Simulation summary

At the PBEsol level, a neutral native manganese interstitial (Mn$_{i}$) in intermetallic MnSn$_4$ (Fmmm) (30-atom cell, Mn-rich) shows a formation energy of 0.33 eV.
At the PET-MAD-S 1.6+D3(BJ) (machine-learned potential) level, a neutral aluminum-on-arsenic antisite defect (Al$_{As}$) (site 4 of 6) in ordered AlAs$_{0.75}$Sb$_{0.25}$ (P3m1) (64-atom cell, from the pure elements) shows a formation energy of 4.28 eV.